When orthorhombic Mo₇WCr [Fmm2] is calculated with HISS, the electronic DOS in a window of about ±0.4 eV centered on the Fermi energy is 0.406 states/eV per atom.